We ran r2SCAN+rVV10 on a free-standing Hf$_{0.5}$Zr$_{0.5}$O$_2$ slab (parent phase: polar orthorhombic Pca21, orientation: (001), cation layers: 6) (polar axis c, Hf and Zr in alternate planes, 1×2 cell, with 2 × (OH⁻ added on the positive face and H⁺ added on the negative face), doped with 1 Sr for Hf and 1 O vacancy per 53 Å² cell, dopants in the outermost cation layer at the polarization's negative face) (remark: not checked against measurements) and found that its mean Sr ECoN is 5.4, its average bond length d$_{avg}$ at the Sr site is 2.551 Å, its average atoms-in-molecules (AIM) charge on strontium is 1.66 e, its shortest Sr–V_O distance is 1.51 Å and its mean change of the bond vectors well away from the dopants is 0.01 Å.